{"formula": "Ru(Me-amd)(CO) adsorbed on Ru(10-11)", "case": "Me-amd: N,N'-dimethylacetamidinate", "xc": "optB88-vdW//rev-vdW-DF2", "remark": "the same calculation in rev-vdW-DF2 missed its lab check; close to its periodic image, so may depend on the cell's size", "formation energy E_f with respect to solid ruthenium and gaseous CH4, NH3, H2O and H2 [eV]": 3.63}
{"formula": "CH2CCHC adsorbed on the Al/Ir termination of IrAl(110)", "xc": "r2SCAN+rVV10//rev-vdW-DF2", "remark": "the same calculation in rev-vdW-DF2 missed its lab check", "energy of formation from CH4(g) and H2(g) [eV]": 5.60}
{"formula": "CH3N(CH3)CH2CH2NCH3 adsorbed on Ni/Si-terminated NiSi(111)", "xc": "RPBE//rev-vdW-DF2", "remark": "the same calculation in rev-vdW-DF2 missed its lab check", "energy of formation from CH4(g), NH3(g) and H2(g) [eV]": 5.72}
{"formula": "hydrogen interstitial near the heterointerface of an amorphous Al2O3 film on amorphous In3GaZn2O8", "case": "2.5 Å into the amorphous In3GaZn2O8 from interface 1, bonded to 1 O at charge +1, bonded to 1 O at charge -1, Fermi level at the VBM of amorphous In3GaZn2O8, against H2 molecules", "xc": "HSE", "remark": "one site in one model; not checked against measurements", "defect formation energy in charge state +1 [eV]": -3.29}
{"formula": "self-trapped holes (a peroxide at charge +2) in amorphous In-Zn oxide (In:Zn = 2:1)", "case": "on atoms within a few Å of an O site at the top of the valence band, originally bonded to Zn at 1.89 Å, Zn at 1.90 Å, Zn at 1.94 Å, Zn at 2.02 Å, Fermi level at the conduction band minimum, against the perfect film", "xc": "r²SCAN", "remark": "a learned potential made the glass; not checked against measurements, and a related check on crystals missed; one site in one model; the holes would rather be in the valence band", "formation energy in charge state +2 [eV]": 1.95}
{"formula": "Ta(CH3)3 adsorbed on (10-11)-oriented ε-TaN terminated by nitrogen atoms", "xc": "r2SCAN+rVV10//rev-vdW-DF2", "remark": "the same calculation in rev-vdW-DF2 missed its lab check", "formation energy w.r.t. Ta(s) + CH4(g) + H2(g) [eV]": 0.38}
{"formula": "PF2 adsorbed on the Al/Rh termination of RhAl(110)", "xc": "RPBE//rev-vdW-DF2", "remark": "the same calculation in rev-vdW-DF2 missed its lab check", "energy of formation from HF(g), PH3(g) and H2(g) [eV]": -1.74}
{"formula": "cyclic surface species [C(CH2CH3)CH2CH2CH2CH2] on the Al termination of RuAl(100)", "xc": "optB88-vdW//rev-vdW-DF2", "remark": "the same calculation in rev-vdW-DF2 missed its lab check", "energy of formation from CH4(g) and H2(g) [eV]": 4.41}
{"formula": "interstitial H in loosely packed, low-density amorphous InGaZnO4 (5.24 g/cm³)", "case": "mean over 4 sites with 2 In around the hydroxyl's O, Fermi level at the conduction band minimum, against ½H2", "xc": "HSE", "remark": "a learned potential made the glass; not checked against measurements", "formation energy in charge state +1 [eV]": -0.59}
{"formula": "atomic N adsorbed on Si-terminated IrSi(011) (axes b < a < c)", "xc": "optB88-vdW//rev-vdW-DF2", "remark": "the same calculation in rev-vdW-DF2 missed its lab check", "energy of formation from NH3(g) and H2(g) [eV]": 1.48}
{"formula": "Rh(EtCp) adsorbed on Rh(111) precovered with 3.0 I per nm²", "case": "A = 1.01 nm²", "xc": "r2SCAN+rVV10//rev-vdW-DF2", "remark": "the same calculation in rev-vdW-DF2 missed its lab check on clean surfaces; the slab's lower magnetic state isn't used", "formation energy w.r.t. Rh(s) + CH4(g) + H2(g) [eV]": 6.75, "change in adsorbate binding energy from the clean surface (positive = weakened, negative = strengthened) [eV]": 0.14}
{"formula": "CH adsorbate on the aluminum-terminated (001) face of θ-CuAl2", "xc": "r2SCAN+rVV10//rev-vdW-DF2", "remark": "the same calculation in rev-vdW-DF2 missed its lab check", "energy of formation from CH4(g) and H2(g) [eV]": 0.80}
{"formula": "MoO surface species on an MoSi2(112) slab (tetragonal, Si-terminated)", "xc": "rev-vdW-DF2", "remark": "this method missed its lab check", "formation energy w.r.t. Mo(s) + H2O(g) + H2(g) [eV]": -0.62}
{"formula": "interstitial H near the interface of HfO2 on In-terminated InP(001)", "case": "0.1 Å into the amorphous HfO2 from interface 2, the lower cation-terminated (001) face of InP against HfO2, bonded to 1 O at charge +1, bonded to 1 O at charge -1, Fermi level at the VBM of InP, against H2 molecules", "xc": "HSE", "remark": "one site in one model; includes a wider rearrangement of the stack; the H stays a proton, with its electrons on the stack's own atoms; not checked against measurements", "defect formation energy in charge state -1 [eV]": 1.37}
{"formula": "CH3C(N)NCH(CH)CH2 adsorbed on the Al/Co termination of CoAl(110)", "xc": "rev-vdW-DF2", "remark": "this method missed its lab check", "energy of formation from CH4(g), NH3(g) and H2(g) [eV]": 4.74}
{"formula": "NH2(ads) on F-precovered Mo(110) with an F areal density of 10.7 × 10^14 cm⁻²", "case": "A = 1.12 nm²", "xc": "RPBE//rev-vdW-DF2", "remark": "the same calculation in rev-vdW-DF2 missed its lab check on clean surfaces; the layer has a lower arrangement that the search missed", "energy of formation from NH3(g) and H2(g) [eV]": -0.56, "change in adsorbate binding energy from the clean surface (positive = weakened, negative = strengthened) [eV]": 0.18}